Computed values

An O atom (bonded to 2 In and 1 Ga; to 2 In and 2 Ga without the defect; 1.45 Å from the defect) at an O vacancy (charge +2; the missing O was bonded to 2 In and 1 Ga; nearest metals In at 2.0 Å, Ga at 2.1 Å, Ga at 2.5 Å, In at 2.7 Å and Ga at 3.3 Å) in a-InGaZnO4 (cooling rate 3 K/ps) was studied in r²SCAN (remark: such values missed their lab check; a learned potential made the glass), where its C_Q (e²qQ/h) of ¹⁷O equals 4.82 MHz and its ηQ equals 0.66.